Computed values

According to DFT (PBEsol), RbLiS (space group P4/nmm) has an αK_T (PBEsol, 300 K) of 2.24 MPa/K and an adiabatic dT/dP at T = 300 K (DFT-PBEsol) of 15.9 K/GPa.